Computed values

CaTlSbCl6 (11-20) (P312) (3.5 Å slab) was studied in HSEsol, where its electron affinity equals 4.00 eV.
Within BLYP, YNbO4 (010) (P2/c) (16.2 Å slab) is found to have an electron affinity of 3.57 eV.
The (100) surface of AgSbS2 (P2/c) (9.8 Å film) was studied in HSE, where its electron affinity equals 3.91 eV.
Ca2CrN3 (100) (P-1) (9.4 Å slab) was studied in HSE, where its electron affinity equals 1.35 eV.